Simulation summary

GFN1-xTB (tight binding) predicts that a 2D slab of zirconium tin platinum selenide (Zr2SnPtSe8) (uniaxial strain of +0.8% parallel to the shortest primitive vector) has an energy relative to the unstrained structure of 0.282 meV/atom and a σ2D (uniaxial, tensile positive) of 0.310 N/m.
GFN1-xTB (tight binding) gives ordered Ge0.25Si0.75 (R-3m, rhombohedral) an atomic volume of 23 Å³ per atom.
DFT (PBEsol) predicts that LaIn2 intermetallic (Imma, orthorhombic) has an E_f of -0.6 eV/atom.
SCAN gives WMo3C4 (P63/mmc) (+1.2% biaxial strain in the (0001) plane) a density of states within about 0.4 eV of the Fermi energy of 0.345 states/eV per atom.